Q: What does DD-r²SCAN give for a pair made of a H interstitial and interstitial O in β-gallium sesquioxide (No. 12) (total magnetic moment 1 μB for q = +2 and 0 μB for q = +1) (remark: the pair isn't bound at some charges)?
A: The total mass-weighted distortion ΔQ (+2/+1) is 3.08 amu^½ Å and the peak atomic displacement for the +2/+1 charge-state pair is 0.29 Å.

Q: What does HSE give for N at the O position in hexagonal lanthanum sesquioxide (M_tot = 1 μ_B at q = +6, M_tot = 0 μ_B at q = +5, metastable state at q = +5) (remark: it has rearranged away from the named sites; one charge is never the lowest (negative U); an unsure charge correction)?
A: The total mass-weighted distortion ΔQ (+6/+5) is 3.25 amu^½ Å and the peak atomic displacement for the +6/+5 charge-state pair is 0.16 Å.

Task: estimate the r²SCAN result for a Ta interstitial in β-trisilicon tetranitride (M_tot = 1 μ_B at q = 0, M_tot = 0 μ_B at q = -1, metastable state at q = -1) (remark: one charge is never the lowest (negative U)).
Answer: total mass-weighted distortion ΔQ (0/-1) 0.75 amu^½ Å and peak atomic displacement for the 0/-1 charge-state pair 0.05 Å

Task: estimate the DD-r²SCAN result for a pair made of Y at the Al position and the O vacancy in corundum (aluminum(III) oxide) (M_tot = 0 μ_B at q = +2, M_tot = 1 μ_B at q = +1, metastable state at q = +1).
Answer: total mass-weighted distortion ΔQ (+2/+1) 1.67 amu^½ Å and peak atomic displacement for the +2/+1 charge-state pair 0.20 Å

Task: estimate the HSE result for a pair made of S at the C position and the C vacancy in 4H-carborundum (C_h–C_k site pair, M(q = +2) = 0 μ_B, M(q = +1) = 1 μ_B).
Answer: total mass-weighted distortion ΔQ (+2/+1) 2.84 amu^½ Å and peak atomic displacement for the +2/+1 charge-state pair 0.40 Å

Task: estimate the r²SCAN result for Tc at the Sn position in rutile tin(IV) oxide (No. 136) (total magnetic moment 2 μB for q = +1 and 3 μB for q = 0).
Answer: total mass-weighted distortion ΔQ (+1/0) 1.15 amu^½ Å and peak atomic displacement for the +1/0 charge-state pair 0.07 Å

Task: estimate the DD-r²SCAN result for a pair made of C at the Si position and F at the O position in low quartz (silicon(IV) oxide) (M_tot = 1 μ_B at q = 0, M_tot = 0 μ_B at q = -1, metastable state at q = -1) (remark: it has rearranged away from the named sites).
Answer: total mass-weighted distortion ΔQ (0/-1) 2.35 amu^½ Å and peak atomic displacement for the 0/-1 charge-state pair 0.26 Å

Task: estimate the HSE result for Se at the O position in monoclinic zirconium(IV) oxide (O site with 3 Zr ligands, mean bond length 2.09 Å, net spin moment 0 μB when the charge is 0 and 1 μB when it is -1).
Answer: total mass-weighted distortion ΔQ (0/-1) 1.77 amu^½ Å and peak atomic displacement for the 0/-1 charge-state pair 0.17 Å

Q: What does DD-r²SCAN give for Li at the Al position in wurtzite aluminium nitride (No. 186) (total magnetic moment 1 μB for q = -1 and 0 μB for q = -2)?
A: The total mass-weighted distortion ΔQ (-1/-2) is 1.20 amu^½ Å and the peak atomic displacement for the -1/-2 charge-state pair is 0.26 Å.

Task: estimate the HSE result for a pair made of Te at the As position and the Ga vacancy in zinc blende gallium monoarsenide (total magnetic moment 2 μB for q = 0 and 1 μB for q = -1).
Answer: total mass-weighted distortion ΔQ (0/-1) 3.02 amu^½ Å and peak atomic displacement for the 0/-1 charge-state pair 0.12 Å

Task: estimate the HSE result for C on O's site next to Si on Hf's site in monoclinic HfO2 (P21/c) (on the O site with 4 Hf neighbours at a mean 2.20 Å, net spin 0 μB at charge 0 and 1 μB at charge -1) (remark: it has rearranged away from the named sites; one charge is never the lowest (negative U)).
Answer: total mass-weighted distortion ΔQ (0/-1) 4.48 amu^½ Å and peak atomic displacement for the 0/-1 charge-state pair 0.68 Å

Q: What does DD-r²SCAN give for a pair made of substitutional Se and substitutional Sn in diamond cubic elemental silicon (total magnetic moment 0 μB for q = +2 and 1 μB for q = +1)?
A: The total mass-weighted distortion ΔQ (+2/+1) is 0.83 amu^½ Å and the peak atomic displacement for the +2/+1 charge-state pair is 0.05 Å.